crystal & space group & system & theory & theoretical band gap [eV] \\
\hline
RuCuGa2 & P4/mmm & on the lattice of RuIrGa2 & LDA & 0.00 \\
CsLiCd3O4 & Cm & - & M06-HF & 9.11 \\
Ir₅Rh & P4/mmm, no. 123 & - & rSCAN & 0.00 \\
ZnSeSC2O6F6 & R3 & - & LDA & 3.84 \\